{"formula": "step Al(CH3CH(CH2)CH3)F2* → AlF2* + CH3CH(CH2)CH3* on the Al/Rh-terminated RhAl(110) surface", "xc": "rev-vdW-DF2", "remark": "this method puts whole depositions too far uphill", "reaction energy relative to isolated adsorbed species, without coadsorbate interactions [eV]": 0.07}
{"formula": "aluminium (Al)", "sg": "Fm-3m, #225", "case": "isolated [100] wire in vacuum, 1.27 nm in diameter,, 32 atoms per repeat", "xc": "PBEsol on rescaled r2SCAN geometries", "density of states at the Fermi level [states/(eV atom)]": 0.646}
{"formula": "a shorted capacitor of polar (Pca21) Hf0.5Zr0.5O2 (111) between Ru(0001) electrodes", "case": "6 cation planes thick, ordered alloy, hcp Ru strained to fit the film, abrupt single-domain model, polarization counted from cubic fluorite, with Si in place of all the outermost cations at its top interface", "xc": "r2SCAN+rVV10", "remark": "not checked against measurements; such voltages were far off in lab checks, mostly with the wrong sign", "built-in voltage V_bi (top minus bottom electron barrier, D = 0) [V]": 0.08}
{"formula": "gas-phase ion-pair formation e⁻ + n-C3F7OCF=CF2 → CF2CFOCF2CF2⁺ (rearranged) + CF3⁻ + e⁻", "case": "parent molecule: perfluoro(propyl vinyl ether)", "xc": "ωB97M-V//ωB97X-D3(BJ)", "remark": "not checked against measurements", "reaction threshold energy from thermochemistry at 0 K [eV]": 10.17}
{"formula": "(101) surface of α-cristobalite SiO2 with a single-silanol density of 4.9 nm⁻²", "case": "C atom (in C9H23HfN3; bonded to 2 H, N and C; one of 2 alike) of the adsorbed product of the step O-Hf(NEtMe)3* + H → O-Hf(NEtMe)2(NMeCHMe)* + H2 (earlier: Hf(NEtMe)4 binds at O-H and loses NEtMe as HNEtMe), coverage 0.61 per nm²", "xc": "r2SCAN ΔSCF on r2SCAN+rVV10 geometries", "remark": "its lab check passed, but had no case like this; the product may have lower forms", "C 1s XPS binding energy referred to the vacuum level of the surface before adsorption and calibrated to a single measured peak [eV]": 290.50}
{"formula": "non-crystalline Si3N4 with 4.3 surface NH2 and 4.3 surface NH per square nanometer", "case": "reaction [C2H3O2]* + Hf(NMe2)4 → NMe2* + [C2H3O2]Hf(NMe2)3 (Hf(NMe2)4 = tetrakis(dimethylamido)hafnium) at a full inhibitor layer of acetic acid (bound by AcOH + NH2* → C2H3O2* + NH3; 4.3 per nm²), less one molecule per cell,, 1.16 nm² cell", "xc": "optB88-vdW//r2SCAN+rVV10", "remark": "not checked against measurements; from a constrained structure, not a true saddle; its edge-sharing tetrahedra may be unusually reactive; one patch of a glass that a learned potential made; the slab has a lower form", "apparent activation energy relative to the separated reactants [eV]": 0.10, "E_a from the adsorbed state [eV]": 1.39}
{"formula": "w-Al0.954Sc0.046N with a 180° domain wall on (21-30)", "case": "an IDB* with a kink every 2½ cells, whose step moves those kinks, one random arrangement of 216 sites", "xc": "r2SCAN+rVV10", "lattice parameter a of a single domain [angstrom]": 3.124, "c-axis length of the single-domain crystal [angstrom]": 4.984}
{"formula": "wurtzite GaN", "sg": "P63mc", "case": "interstitial N, charge 0, spin 1/2, about Cs symmetry, nucleus: Ga with 4 N at 1.92 to 1.95 Å, 4.56 Å from the atom with the most spin, mean of 2 alike", "xc": "DD-PBE0 on HSE06 geometries", "remark": "the isotropic part lacks core polarization", "isotropic hyperfine parameter a(⁶⁹Ga) [MHz]": 8.85, "⁶⁹Ga anisotropic hyperfine parameter b (A∥ = a + 2b) [MHz]": 1.13}
{"formula": "CH3C(CH3)N(ads) on TiN(100) with N/Ti termination", "xc": "rev-vdW-DF2", "remark": "this method missed its lab check", "E_f [CH4(g)/NH3(g)/H2(g) reference] [eV]": 2.55}
{"formula": "magnesium-doped ZnO, hexagonal BN-like polymorph with planarity enforced, 50% cation-site doping", "case": "clamped to the wurtzite phase's (0001) plane at -1% biaxial strain, one quasi-random Zn24Mg24O48 cell", "xc": "r2SCAN+rVV10", "remark": "the same calculation in HSE06 missed its lab check", "theoretical bandgap (counting any defect levels) [eV]": 2.86}
{"formula": "dissociative electron ionisation of an isolated SOF3 molecule into SF3⁺, atomic oxygen and 2 outgoing electrons", "xc": "PBE0-D3(BJ)//ωB97X-D3(BJ)", "remark": "not checked against measurements", "reaction threshold energy from thermochemistry at 0 K [eV]": 12.46}
{"formula": "polar orthorhombic HfO2 whose cation sites are 6.25% Gd and 6.25% Sc, with 3.12% of the O sites vacant to compensate", "case": "stress-free, one quasi-random Hf28Gd2Sc2O62 cell", "xc": "r2SCAN+rVV10", "cell volume normalised by the number of cation sites [Å3]": 33.57, "mean anion polar displacement (fluorite reference) [angstrom]": 0.253}
{"formula": "the reaction CH2C* → CHC* + H* on Si-terminated Mo5Si3(110)", "xc": "RPBE//rev-vdW-DF2", "remark": "the barrier may be too low, as DFT didn't follow the whole path", "activation energy from the adsorbed reactant [eV]": 1.28}
{"formula": "4-atom W cluster on θ-TaN(0001) with a full layer of NH in the sites of the next N", "case": "lowest form found, unreacted with the surface", "xc": "r2SCAN+rVV10", "remark": "this method missed its lab check; rests on an intact structure that is metastable against reacting with the surface; the program warned about an electronic state; the slab's magnetism may be an artefact; an idealized termination", "per-atom dissociation energy of the supported cluster into isolated adatoms [eV]": 0.88, "E_detach (one atom to an isolated adatom) [eV]": 1.53, "formation energy per atom relative to the bulk metal [eV]": 3.11, "E_b/n relative to isolated gas-phase atoms (positive = bound) [eV]": 5.24, "fragmentation energy into adsorbed clusters of 2 and 2 atoms [eV]": 2.71}
{"formula": "dinickel silicide (Ni2Si)", "sg": "Pnma, #62", "case": "Ni on the Si site (Ni_Si)", "xc": "PBEsol + dilute-defect thermodynamics", "remark": "not checked against measurements", "apparent defect formation energy at 300 °C, stoichiometric composition [eV]": 0.91, "E_f^eff (300 °C, 0.2 at.% excess Ni) [eV]": 0.00, "E_f^eff (300 °C, 0.2 at.% excess Si) [eV]": 3.30}
{"formula": "a free-standing (100) film of 10 cation layers cut from tetragonal (P42/nmc) HfO2", "case": "indexed on a 3.6 × 3.6 × 5.2 Å cell, bare", "xc": "r2SCAN+rVV10", "remark": "not checked against measurements", "polymorph energy of the bulk from which the slab was cut, measured from the monoclinic (P21/c) bulk [meV per cation]": 127.8}
{"formula": "the aqueous equilibrium [MoO2(O2)2]²⁻ + H2O2 ⇌ [MoO(O2)3]²⁻ + H2O", "case": "ligand, in any protonation state: peroxide", "xc": "PBE0-D3(BJ)/SMD//B3LYP-D4 with 12 explicit outer waters", "remark": "not checked against measurements, and ωB97M-V/SMD's mean absolute error on binding constants is 1.8 log units", "log K value for the reaction at 25 °C": -0.6}
{"formula": "AlH3(N(CH3)3) adsorbed on Al/Ni-terminated NiAl(110) precovered with 2.4 acac per nm²", "case": "1.64 nm² cell, acac: acetylacetonate", "xc": "rev-vdW-DF2", "closest Al(ads)–Ni(surf) contact [angstrom]": 2.43, "shortest bond between an Al atom of the adsorbate and an Al atom of the surface [angstrom]": 2.77, "closest H(ads)–Ni(surf) contact [angstrom]": 1.57, "closest H(ads)–Al(surf) contact [angstrom]": 1.71, "intra-adsorbate Al–N bond length [angstrom]": 2.09, "largest C-N bond length inside the adsorbate [angstrom]": 1.49}
{"formula": "non-polar Pbcn phase of HfO2 with 3.12% of the cations replaced by Ti", "case": "stress-free, one quasi-random Hf31TiO64 cell", "xc": "DFT-LDA", "remark": "not checked against measurements", "short lattice constant of the pseudocubic cell [angstrom]": 4.872, "middle pseudocubic lattice parameter [angstrom]": 5.137, "largest pseudocubic lattice parameter [angstrom]": 5.639}
{"formula": "reaction cyclo[CCHCHCHCH]* → cyclo[CCCHCHCH]* + H* on Si-terminated ZrSi2(021) (axes c < a < b)", "xc": "optB88-vdW//rev-vdW-DF2", "remark": "the same calculation in rev-vdW-DF2 missed its lab check", "activation energy from the adsorbed reactant [eV]": 0.92}
{"formula": "polar o-HfO2 (Pca21) with 12.5% Al on the cation sublattice in adjacent-site clusters and 3.12% compensating vacancies on the O sublattice", "case": "stress-free, Hf28Al4O62 cell, single domain, axis 1 the long one and 3 along the polarization as counted from fluorite", "xc": "GGA-PBEsol", "remark": "not checked against measurements", "e33 [C m⁻²]": -1.48, "e31 [C m⁻²]": -1.48, "e32 [C m⁻²]": -1.10, "e15 [C m⁻²]": -0.25, "e24 [C m⁻²]": 0.48}
{"formula": "amorphous SiBCN containing 8 atomic percent hydrogen (modeled as Si28B24N54C8H10)", "case": "one triplet O2 molecule, at one cell's lowest site, centred 2.82 Å from the nearest atom of the undisturbed glass, closest contact O to H 2.57 Å", "xc": "rev-vdW-DF2 on r2SCAN+rVV10 geometries", "remark": "not checked against measurements; the glass is a bond-switching model; the search can miss sites where the gas takes an electron or reacts", "incorporation energy relative to the isolated gas species (negative if bound) [eV]": -0.34}
{"formula": "wurtzite GaN with Sc on 41.7% of the cation sites", "case": "(0001) film at 0% biaxial strain, one quasi-random Ga28Sc20N48 cell", "xc": "r2SCAN meta-GGA", "remark": "not checked against measurements", "static dielectric tensor component ε_11 = ε_22 at constant strain (3 ∥ c)": 10.94, "ε_33^S (static)": 13.78}
{"formula": "CuAu-ordered GaAlAs2", "case": "substitutional Pb on the Ga site (Pb_Ga), an ordered alloy", "xc": "HSE06 hybrid DFT", "remark": "spin-orbit coupling matters here, and is left out; this method missed its lab check", "(+1/0) donor level above the valence band [eV]": 1.36, "(+1/0) donor level below the conduction band [eV]": 0.48, "(0/-1) acceptor level above the valence band [eV]": 1.68, "(0/-1) acceptor level below the conduction band [eV]": 0.17}